Calculated properties

GeCu2O4 in Fddd, #70, tungsten replacing germanium, on 1 of 4 sublattice sites by DFT-HSE06 (remark: doubtful: it includes the strain energy of another functional's geometry) -> ΔE_sub 0.85 eV
Ta2Ru5Rh in Amm2, #38 by DFT-HSE06 -> calculated electronic band gap 0.00 eV
CaTi3Bi4 in Fmmm, #69, tantalum replacing titanium (site 2 of 2), on 1 of 12 sublattice sites by DFT (LDA) (remark: doubtful: it includes the strain energy of another functional's geometry) -> ΔE_sub 1.10 eV
ZrTiZn4 in F-43m, neutral Zn vacancy, 24-atom cell by DFT-r2SCAN -> electronic density of states near the Fermi level (within about 0.4 eV) 0.461 states/eV per atom, spin polarization P close to the Fermi level 5.67 %, highest spin magnetic moment among all atomic sites 1.493 μ_B
GdCoC in P42/mmc, N substituting for C, 1 in 8 by DFT-HSE06 -> electronic density of states near the Fermi level (within about 0.4 eV) 0.208 states/eV per atom, spin polarization P close to the Fermi level -1.92 %, net μ_spin per cell 69.33 μ_B, highest spin magnetic moment among all atomic sites 6.961 μ_B
ordered Ba0.5Sr0.5Bi2O6 in C2/m, #12 by vdW-DF (remark: doubtful: it includes the strain energy of another functional's geometry) -> heat of formation -1.42 eV per atom
MAX-phase Ti2CGe by DFT-r2SCAN -> a 3.089 Å, c lattice constant 12.90 Å [experiment: a = 3.079, c = 12.93 Å (H-phase, X-ray diffraction)]
BaAg2GeSSe3 in P1, neutral Se vacancy (site 1 of 3), 32-atom cell, from the pure elements by DFT-HSE06 (remark: doubtful: it includes the strain energy of another functional's geometry) -> energy of formation 1.82 eV
SrMg2Ag4 (100) in I4/mmm, #139, 10.7 Å thick film by HISS -> work function Φ 3.80 eV
Rb4CaCdSn2 in C2/m, #12 by DFT-r2SCAN -> heat of formation -0.25 eV per atom
Hf2PdCu2 in P4/mbm, #127, cadmium replacing palladium, on 1 of 6 sublattice sites by optB86b-vdW (remark: doubtful: it includes the strain energy of another functional's geometry) -> ΔE_sub 0.93 eV
Nb2RuCo3 (10-10) in P6_3/mmc, #194, 8.2 Å thick film by DFT-PBEsol -> surface energy 2.89 J m-2
Ca3Lu4O9 in R3, neutral Lu interstitial, 32-atom cell by r2SCAN+rVV10 (remark: doubtful: the moment doesn't fit the electron count, so bands are partly filled on this k-mesh) -> calculated largest gap near EF 2.841 eV, calculated HOMO-LUMO energy gap ΔEHL 0.000 eV
ScAgTiSe4 in Imma, #74 by DFT-r2SCAN -> heat of formation -1.28 eV per atom
ordered Rb1.5Na0.5WO4 in P-3m1, #164, vanadium replacing tungsten, on 1 of 6 sublattice sites by LC-ωPBE -> net μ_spin per cell 1 μ_B
PdAuSb2 (10-10) in P-3m1, #164, 11.1 Å thick film by r2SCAN+SOC -> work function Φ 4.65 eV